A defect pair of the nitrogen self-interstitial and a hydrogen interstitial defect in GaN (minimum-energy configuration at every charge state) was studied in DFT-HSE06 (remark: the pair may not be bound; a charge isn't stable at this strain; not checked against measurements), where its CTL (+2/+1) from the valence band edge at -1% strain, [100] uniaxial loading, most favourable orientation equals -0.017 eV.